{"formula": "m-HfO2", "case": "complex of an indium-on-hafnium substitution and a lutetium-on-hafnium substitution, spin magnetic moments of 1 and 0 μB in charge states -1 and -2, respectively, metastable in charge state -2", "xc": "HISS", "remark": "one charge is never the lowest (negative U); the pair isn't bound at some charges; the host also self-traps holes; such values missed their lab check", "vertical luminescence energy for valence-band hole capture, initial defect charge -2 [eV]": 0.23, "vertical hole photoionization energy of the defect in charge state -1 [eV]": 2.97}